Calculated properties

r²SCAN shifted to the HSE06 gap predicts that monoclinic Ca2AgP [P2_1/m, no. 11] has a zero-frequency electronic refractive index of 3.83, a high-frequency dielectric constant of 14.7, an index of refraction n for 589 nm light of 3.42, a Δn(λ → ∞) of 0.458, a Δn(589 nm) of 1.746 and an energy at which direct absorption first reaches 1 per micrometre of 0.82 eV.

r²SCAN shifted to the HSE06 gap gives tetragonal Ca2MgWO6 [I4/m, no. 87] a zero-frequency electronic refractive index of 2.05, a high-frequency dielectric constant of 4.22, an index of refraction n for 589 nm light of 2.11, a Δn(λ → ∞) of 0.015, a Δn(589 nm) of 0.013 and an Abbe's number of 26.

r²SCAN shifted to the HSE06 gap with spin–orbit coupling gives Na4PbCl6 [Cmcm] a zero-frequency electronic refractive index of 1.78, a high-frequency dielectric constant of 3.17, an index of refraction n for 589 nm light of 1.83, a Δn(λ → ∞) of 0.062, a Δn(589 nm) of 0.069 and an Abbe's number of 24.

r²SCAN+rVV10 shifted to the HSE06 gap predicts that orthorhombic Cs3Pb2I3Br4 [Immm, no. 71] has a zero-frequency electronic refractive index of 2.05, a high-frequency dielectric constant of 4.20, an index of refraction n for 589 nm light of 2.25, a Δn(λ → ∞) of 0.140, a Δn(589 nm) of 0.317 and an energy at which direct absorption first reaches 1 per micrometre of 2.38 eV.

r²SCAN+rVV10 shifted to the HSE06 gap predicts that C6H8N4 [Pna21] has a zero-frequency electronic refractive index of 2.11, a high-frequency dielectric constant of 4.47, an index of refraction n for 589 nm light of 2.50, a Δn(λ → ∞) of 1.047, a Δn(589 nm) of 1.628 and an energy at which direct absorption first reaches 1 per micrometre of 2.19 eV.

r²SCAN shifted to the HSE06 gap gives monoclinic Bi(IO3)3 [P2_1/c, no. 14] a zero-frequency electronic refractive index of 2.11, a high-frequency dielectric constant of 4.46, an index of refraction n for 589 nm light of 2.18, a Δn(λ → ∞) of 0.107, a Δn(589 nm) of 0.118 and an Abbe's number of 23.

r²SCAN+rVV10 shifted to the HSE06 gap predicts that monoclinic FrTl5Cl6 [C2/m, no. 12] has a zero-frequency electronic refractive index of 1.99, a high-frequency dielectric constant of 3.97, an index of refraction n for 589 nm light of 2.07, a Δn(λ → ∞) of 0.011, a Δn(589 nm) of 0.011 and an Abbe's number of 19.

r²SCAN shifted to the HSE06 gap gives monoclinic RbHP2O6 [C2/c, no. 15] a zero-frequency electronic refractive index of 1.52, a high-frequency dielectric constant of 2.30, an index of refraction n for 589 nm light of 1.52, a Δn(λ → ∞) of 0.062, a Δn(589 nm) of 0.064 and an Abbe's number of 84.

r²SCAN+rVV10 shifted to the HSE06 gap gives rhombohedral Rb4K3LiBr8 [R-3m, no. 166] a zero-frequency electronic refractive index of 1.63, a high-frequency dielectric constant of 2.65, an index of refraction n for 589 nm light of 1.65, a Δn(λ → ∞) of 0.002, a Δn(589 nm) of 0.002 and an Abbe's number of 37.

r²SCAN shifted to the HSE06 gap gives cubic CsSrF3 [Pm-3m, no. 221] a zero-frequency electronic refractive index of 1.47, a high-frequency dielectric constant of 2.17, an index of refraction n for 589 nm light of 1.48, an Abbe's number of 87, an energy at which direct absorption first reaches 1 per micrometre of 8.44 eV and a calculated optical absorption onset relative to Eg of 0.05 eV.

r²SCAN+rVV10 shifted to the HSE06 gap gives AmIF [P4/nmm] a zero-frequency electronic refractive index of 2.15, a high-frequency dielectric constant of 4.61, an index of refraction n for 589 nm light of 2.27, a Δn(λ → ∞) of 0.103, a Δn(589 nm) of 0.119 and an energy at which direct absorption first reaches 1 per micrometre of 2.85 eV.

r²SCAN+rVV10 shifted to the HSE06 gap predicts that monoclinic C6H6Cl2FeN2S2 [C2/c, no. 15] has a zero-frequency electronic refractive index of 1.84, a high-frequency dielectric constant of 3.40, an index of refraction n for 589 nm light of 1.89, a Δn(λ → ∞) of 0.290, a Δn(589 nm) of 0.333 and an Abbe's number of 24.